DFT results

crystal  symmetry  system  method  remark  result
fluorinated m-HfO2(-111) slab with 18.3 F atoms per nm² of surface  -  surface F atom (bonded to Hf; 0.5 Å below the adsorbate-free surface's top heavy atom) beside intact adsorbed acetic acid, θ = 0.76 nm⁻²  r2SCAN+rVV10  the surface is metastable, as it has a lower form; a bond of the surface opens  d_F-Hf 1.91 Å
Mo(110) surface with a 1/2 ML (2×1) oxygen overlayer in threefold sites  -  F atom (bonded to Hf, and to Mo of the surface; one of 2 alike) of intact adsorbed HfF4, θ = 0.89 nm⁻²  r2SCAN+rVV10  -  d_F-Hf 2.00 Å; distance from adsorbate F to the bonded surface Mo atom 2.49 Å; height h above the top non-H atom of the adsorbate-free slab 1.2 Å
HfZrO4  Pc  F on O's site, polar orthorhombic phase, Hf and Zr in alternate (001) planes, charge +1, at a 3-fold site of O, C1 symmetry  HSE06 at r2SCAN's lattice  -  shortest F–Hf bond length at the defect 2.142 Å
adsorbate-free Cu(111)  -  F atom (bonded to Hf, and to Cu of the surface; one of 2 alike) of intact adsorbed HfF4, θ = 1.14 nm⁻²  r2SCAN+rVV10  -  d_F-Hf 1.99 Å; distance from adsorbate F to the bonded surface Cu atom 2.15 Å; height h above the top non-H atom of the adsorbate-free slab 2.2 Å